the reaction MoO2I* → MoOI* + O* on Mo(110) precovered with 6.2 O per nm², 1.12 nm² cell by r2SCAN+rVV10//rev-vdW-DF2 (remark: this method puts whole depositions too far uphill; the layer rearranges into a higher form than its reference, and a lower one may exist) => ΔE_rxn (species adsorbed separately) -0.86 eV
Ru(0001) (clean surface), reaction Ru(tmm)(CO)3 → Ru(tmm)(CO)2* + CO* (Ru(tmm)(CO)3 = tricarbonyl(trimethylenemethane)ruthenium) at a full inhibitor layer of iodoethane (bound by EtI → C2H4* + I* + ½ H2; 2.5 per nm²), cell footprint 1.57 nm² by optB88-vdW//r2SCAN+rVV10 (remark: not checked against measurements; the inhibitors move aside, over an unknown barrier) => ΔE, separated reactants → adsorbed products -0.84 eV
dried amorphous SiO2, with strained, exposed Si and 1.4 free OH per nm², reaction O-H* + GeH4 → O-GeH3* + H2, 1.45 nm² cell by rev-vdW-DF2//r2SCAN+rVV10 (remark: not checked against measurements; one patch of a glass that a learned potential made; the slab has a lower form) => ΔE, separated reactants → adsorbed products -0.35 eV, E(separated products) − E(separated reactants) -0.31 eV, product desorption energy 0.04 eV